Task: estimate the r²SCAN result for F substituting for O (4-fold site) in Y2Zr2O7 (C2/m) (1 in 21).
Answer: substitution energy 1.76 eV